DFT results

crystal  space group  system  experiment  method  result
Li2CoCl4  P2/m  -  -  r²SCAN+U  calculated min. direct gap 3.32 eV
MgZnSe2  P3m1  holes  -  r²SCAN + SOC  thermoelectric power (TEP) at 300 K with doping of 1e+18 per cubic centimetre 571 uV/K; thermoelectric power (TEP) at 300 K with doping of 1e+19 per cubic centimetre 375 uV/K; thermoelectric power (TEP) at 300 K with doping of 1e+20 per cubic centimetre 189 uV/K; thermoelectric power (TEP) at 300 K with doping of 1e+21 per cubic centimetre 56 uV/K
Li2NiO3  C2/m  n-type carriers  -  r²SCAN+U + SOC  (S²σ/τ)_max at T = 300 K 13 ×10¹⁰ W/(m K² s); (S²σ/τ)_max at T = 600 K 36 ×10¹⁰ W/(m K² s); (S²σ/τ)_max at T = 900 K 47 ×10¹⁰ W/(m K² s)
cadmium tetraphosphide (CdP4)  P21/c  -  -  HSE06 + SOC  Seebeck coefficient S (undoped, DOS scattering, 600 K) 694 uV/K; Seebeck coefficient S (undoped, DOS scattering, 900 K) 429 uV/K
half-Heusler RuSbV  -  -  -  r²SCAN  average second-order on-site IFC of V atoms 154 N/m; average second-order on-site IFC of Ru atoms 250 N/m; average second-order on-site IFC of Sb atoms 222 N/m
ZrNF  P21/c  at 300 K  -  r²SCAN  size of cubic forces relative to harmonic forces in per cent for classical thermal motion 12; four-phonon percentage of the total scattering rate of heat-carrying phonons 7; percentage contribution of tunneling to thermal conductivity 7
L12 LaPb3  Pm-3m  -  superconducting temperature = 4.07 K (L1_2)  PBEsol + SOC  total e–ph coupling constant 0.84; partial λ of the lowest three phonon branches relative to λ_tot 33 %; critical temperature for superconductivity 3.4 K; superconducting critical temperature Tc (anisotropic calculation) 3.5 K; critical temperature Tc estimated with McMillan's equation 3.5 K; Allen-Dynes superconducting critical temperature 3.7 K
Gd3InN  Pm-3m  -  -  r²SCAN  average phonon frequency of the Gd atoms 100 cm⁻¹; average phonon frequency of the In atoms 99 cm⁻¹; average phonon frequency of the N atoms 348 cm⁻¹
SSe2  P1  -  -  r²SCAN  refractive index for light polarized at θ = 42° from z and φ = −2° from x 2.099; refractive index for light polarized at θ = 88° from z and φ = −94° from x 2.279; refractive index for light polarized at θ = 48° from z and φ = 175° from x 2.892
β-lead(II) oxide  Pbcm  T/K = 300  PbO (phase not stated): thermal conductivity = 2.9 W/(m K) (polycrystal, 311 K)  r²SCAN+rVV10  lattice thermal conductivity κL 4.0 W m-1 K-1; isotopically pure lattice thermal conductivity 4.0 W m-1 K-1; κ_lat (grain size 100 nm) 3.0 W m-1 K-1; phonon thermal diffusivity Dph 2.1 mm²/s; CV 1.91 MJ/(m³ K); anharmonic phonon linewidth as a percentage of phonon frequency (weighted by heat capacity) 3.9
O7Sc2Ti2  C2/m  Ti 2p photoelectron line, reference: titanium, in space group 194  -  r²SCAN  EB referred to the valence-band maximum (VBM) 454.61 eV; chemical shift of the core level 0.81 eV; initial-state CLS -1.42 eV; final-state contribution to the CLS 2.23 eV
Mg2ZnMoN4  I-42m  -  -  r²SCAN  ε∞ 5.65; ionic dielectric constant 5.95; refraction index 2.38; birefringence 0.233; reflectance R (hν < Eg) 0.166; electronic polarizability αe 14.6 Å³ per formula unit
GeO6Pd2  C2/m  holes  -  r²SCAN + SOC  (S²σ/τ)_max at T = 300 K 13 ×10¹⁰ W/(m K² s); (S²σ/τ)_max at T = 600 K 25 ×10¹⁰ W/(m K² s); (S²σ/τ)_max at T = 900 K 28 ×10¹⁰ W/(m K² s)
Al4C2SSe  I-4  n-type carriers  -  r²SCAN + SOC  thermoelectric power (TEP) at 900 K with doping of 1e+18 per cubic centimetre -521 uV/K; thermoelectric power (TEP) at 900 K with doping of 1e+19 per cubic centimetre -327 uV/K; thermoelectric power (TEP) at 900 K with doping of 1e+20 per cubic centimetre -160 uV/K
CuFO2  C2221  T/K = 600  -  r²SCAN+rVV10  single-grain lattice thermal conductivity κl (a axis, 100 nm grain) 6.5 W m-1 K-1; lattice thermal conductivity κL of an individual 100 nm crystallite along the b axis 1.2 W m-1 K-1; κL along c in a single 100 nm grain 3.5 W m-1 K-1
Y2GeO4(CO3)  P-1  electrons  -  r²SCAN + SOC  (S²σ/τ)_max at T = 300 K 3.5 ×10¹⁰ W/(m K² s); (S²σ/τ)_max at T = 600 K 9.1 ×10¹⁰ W/(m K² s); (S²σ/τ)_max at T = 900 K 15 ×10¹⁰ W/(m K² s)